Computed values

r²SCAN + T-matrix and Boltzmann transport gives Co(C) in 3C-silicon carbide (space group F-43m) (charge state +2, 1 unpaired electron, off-center Co, resembling a vacancy-interstitial pair, phonon-carrier scattering neglected, defect concentration 1×10²⁰ cm⁻³) (remark: this method missed its lab check on dopants that give free carriers; leaves out scattering by the defect's spin or reorientation; may not be converged in the phonon mesh; rough, as a distortion around the defect is nearly unstable) a LTC at 300 K with the defect modelled solely by its mass difference ΔM of 267 W/m-K.